Computed values

Compound & Symmetry & Case & Method & Remark & Result \\
\hline
Zr$_{3}$HfO$_{8}$ & I-42m & +1.5% (110) biaxial strain & PBE0 & - & calculated minimum direct energy gap 6.639 eV \\
HgBeS2 & P3m1 & - & DFT (PBEsol) & without LO-TO splitting & maximum zone-center phonon frequency (no LO-TO splitting) 582 cm^-1 \\
Pb$_{3}$SiSe & P3m1 & - & PET-OMat-S (machine-learned potential) & - & compression modulus 26 GPa \\
Zr$_{2}$HfN$_{3}$ & C2/m & ordered variant in Immm & DFT (PBEsol) & - & volume per atom 12 Å³/atom \\
GeSiC$_{2}$ & R3m & +0.5% (11-20) biaxial strain & optB88-vdW & - & volume per atom 11 Å³/atom \\
In3GaTeSe3 & P3m1 & +2% uniaxial strain along [0001], other dimensions held & PBE+D3(BJ) & - & directionally averaged hole effective mass (harmonic mean) 0.145 m₀; energy difference ΔE with respect to the unstrained lattice 1.131 meV/atom; stress along the uniaxial loading direction (positive for tension) 0.619 GPa \\
ZnMgO$_{2}$ & Cm & - & rigid-ion Morse (force field) & without LO-TO splitting & maximum zone-center phonon frequency (no LO-TO splitting) 643 cm^-1 \\
fluorite-type Sn$_{2}$Pt & Fm-3m & - & PET-OMat-S (machine-learned potential) & - & G$_{H}$ 4.76 GPa; Young's modulus (Voigt–Reuss–Hill average) 14.05 GPa; elastic stiffness constant C$_{11}$ 115.7 GPa; elastic stiffness constant C$_{12}$ 80.66 GPa; elastic stiffness constant C$_{44}$ 1.15 GPa; polycrystalline Poisson's ratio ν (Hill average) 0.475 \\